Crystal	Symmetry	Method	Remark	net spin moment [μB per atom]
Ni<sub>3</sub>Ga<sub>2</sub>Sb<sub>4</sub>	P-3m1, no. 164	r2SCAN+rVV10	-	0.0
YAg<sub>2</sub>ScO<sub>4</sub>	Pbcn, no. 60	r2SCAN	-	0.0
Ca<sub>2</sub>Y<sub>3</sub>Co<sub>5</sub>C<sub>5</sub>	P4<sub>2</sub>, no. 77	r2SCAN	-	0.0
LaCo2AlO5	P3	r2SCAN+U	-	0.0
PdNbO4	Pc	r2SCAN	the magnetic order is undecided	0.0
La<sub>5</sub>CuTi<sub>3</sub>O<sub>15</sub>	P3c1, no. 158	r2SCAN+U	the magnetic order is undecided	0.1
YRhZn	Pnma, no. 62	r2SCAN	-	0.0
Sr3LaWN5	P2/c	r2SCAN	-	0.0
BaSnN2	P4/nmm	r2SCAN	-	0.0
K<sub>3</sub>Mg<sub>3</sub>Mn<sub>2</sub>Zn<sub>7</sub>P<sub>9</sub>	P3m1, no. 156	r2SCAN	-	0.0
zirconium oxycarbonate	Pbcm, no. 57	r2SCAN+rVV10	-	0.0
manganese(IV) fluoride	I4<sub>1</sub>md, no. 109	r2SCAN+U	-	0.6
Ba3Mn2As2Te2	I4/mmm	r2SCAN+rVV10	-	0.0
Ca<sub>2</sub>NiAg	Pmma, no. 51	r2SCAN	-	0.0
BaMgVF<sub>6</sub>	P2<sub>1</sub>/c, no. 14	r2SCAN+U	-	0.0
Ba<sub>2</sub>NiPdO<sub>5</sub>	P-1, no. 2	r2SCAN+U	-	0.0
LiFeGeO4	Pc	r2SCAN+U	-	0.0
CuMn(CO<sub>3</sub>)<sub>2</sub>	C2/m, no. 12	r2SCAN+U	-	0.4
Ti₂MnC₂H	P4/nmm, tetragonal	r2SCAN	-	0.6
Ag<sub>3</sub>CuTeS	P4<sub>3</sub>32, no. 212	HSE06+D3	-	0.0
Ba2WPN5	P-1	r2SCAN	-	0.0
Nb<sub>4</sub>Cr<sub>3</sub>Cu<sub>3</sub>	P4/nmm, no. 129	r2SCAN	-	0.0
Ge<sub>2</sub>SeS	P3m1, no. 156	rev-vdW-DF2	-	0.0
Pd3Tl	P63/mmc	LDA	-	0.0